Within our DFT code (LDA), the Si-polar 3C-SiC(111) surface with 2/3 ML of Br and 1/3 ML of Cl at a strain of −2% is found to have an E_graft of -0.0498 eV per site, an IP of 6.31 eV and an electron affinity of 5.14 eV.
I/CN-functionalized Si(111) (I:CN = 2:1, ε = −2%) was studied in our DFT code (LDA), where its E_graft equals -0.483 eV per site and its electron affinity equals 5.62 eV.
the 1:1:1 Br/Cl/OH-terminated Si(111) surface (ε = −1.5%) was studied in VASP (PBE), where its E_graft equals -0.569 eV per site, its IP equals 5.23 eV and its electron affinity equals 4.80 eV.
I on strained Si(111) (ε = −1%) was studied in VASP (PBE), where its E_graft equals -0.322 eV per site and its IP equals 4.80 eV.
F/SH-functionalized Si(111) (F:SH = 2:1, ε = +1%) was studied in VASP (PBE), where its E_graft equals -0.696 eV per site, its IP equals 5.78 eV and its electron affinity equals 5.27 eV.
Within our DFT code (LDA), a two-thirds Cl-terminated, one-third H-terminated Ge(111) surface held at +1% strain is found to have an E_graft of -0.344 eV per site.
⅔ N + ⅓ Cl on diamond (111) at −2% strain was studied in GGA-PBEsol, where its E_graft equals 0.792 eV per site.
the −0.5% strained C-terminated 3C-SiC(111) surface functionalized with ⅔ CN and ⅓ SiH3 was studied in our DFT code (LDA), where its E_graft equals 0.826 eV per site, its IP equals 8.37 eV and its electron affinity equals 7.09 eV.
⅓ As + ⅓ CN + ⅓ NC on the C face of 3C-SiC(111) at +1.5% strain was studied in GGA-PBEsol, where its E_graft equals 0.348 eV per site.
Within our DFT code (LDA), the −3% strained Si-terminated 3C-SiC(111) surface functionalized with ⅔ OH and ⅓ H is found to have an E_graft of -0.720 eV per site.
Within GGA-PBEsol, CCH/CN/H-terminated 3C-SiC(111) (1:1:1 site ratio, C face, ε = +2.6%) is found to have an E_graft of 0.220 eV per site.
Within GGA-PBEsol, F adsorbed on the Si-terminated 3C-SiC(111) surface is found to have an E_graft of -1.11 eV per site.
Within GGA-PBEsol, NC-terminated Si-face 3C-SiC(111) under +1% strain is found to have an E_graft of -0.246 eV per site.
(111)-oriented germanium with a mixed monolayer (⅓ H, ⅔ CH3) under an applied strain of +0.5% was studied in GGA-PBEsol, where its E_graft equals 0.305 eV per site.
Within VASP (PBE), ⅔ NC + ⅓ N on Ge(111) is found to have an E_graft of 0.945 eV per site, an IP of 7.78 eV and an electron affinity of 7.78 eV.
Within GGA-PBEsol, ⅔ H + ⅓ OLi on diamond (111) is found to have an E_graft of 0.120 eV per site.
Si(111) terminated with 2/3 ML CN and 1/3 ML CF3 was studied in GGA-PBEsol, where its E_graft equals 0.341 eV per site.